## CsNa5O12Rb6 [Pmm2, #25]
DFT-PBEsol results
remark: doubtful: the cell and its end members may not have kept one structure
energy of mixing from CsRbO2 and RbNaO2 in the Pmmn structure: 20.55 meV/atom